Calculated properties

We ran rev-vdW-DF2 on the band of the C-C stretch of CH3 bonded to C (mixed with the rock of CH3 bonded to C; the lower in wavenumber of 2 such; one mode per cell) at the reacting site after the step OH* + EtSH → SEt* + H2O on hydroxylated (-111) surface of monoclinic HfO2 with 2.3 terminal OH/nm² and 2.3 bridging OH/nm² (in-plane cell area of 1.3 nm²) (remark: such values missed their lab check in r2SCAN+rVV10; the product may have lower forms) and found that its harmonic wavenumber is 958 1/cm.

When the band of the Ru-C stretch of C bonded to O and Ru (mixed with the skeletal bend at C bonded to O and Ru; skeletal bend at Ru bonded to six C and O; one mode per cell) at the reacting site after the step Ru(chd)(CO)3 → Ru(chd)(CO)2* + CO (chd = 1,3-cyclohexadiene) on hydroxylated α-Al2O3(0001) surface with 15.3 bridging OH groups per nm² (in-plane cell area of 1.4 nm²) is calculated with r2SCAN+rVV10 (remark: not checked against measurements; the product may have lower forms), the absolute IR intensity A per cell (E-field perpendicular to the surface) is 3.1 km/mol.

We ran HSE06 on Au on Ge's site in diamond-cubic Ge (space group Fd-3m) (in its lowest form at each charge) (remark: the spin is unsure) and found that its charge-state transition level (0/-1) referenced to the VBM is 0.25 eV, its pressure dependence of the (0/-1) level above EV, d(ET − EV)/dP is -5 meV/GPa and its rate of change with pressure of EC − ET for the (0/-1) level is 56 meV/GPa. Experiment gives Ge (Fd-3m) a defect level above the valence band of 0.15 eV (for Au, acceptor, Au- ion).

We ran r²SCAN on C_O + H near the interface of amorphous HfO2 on amorphous InGaZnO4 (a-InGaZnO4 side of interface 2, d = 3.7 Å) (remark: one site in one model; includes a wider rearrangement of the stack; an unsure charge correction; the passivant doesn't stay bonded at the defect; its depth differs with its charge; not checked against measurements) and found that its binding energy Eb referenced to an isolated H atom, positive for a bound state, with the defect charge unchanged at +5 is 4.06 eV, its energy released on binding a free H atom, with the Fermi level at the valence-band maximum of amorphous InGaZnO4 is 4.12 eV, its binding energy of H relative to a free H atom (positive if bound), Fermi level at midgap of amorphous InGaZnO4 is 3.37 eV and its dissociation energy for release of a free H atom, EF = E_CBM of a-InGaZnO4 is 2.61 eV.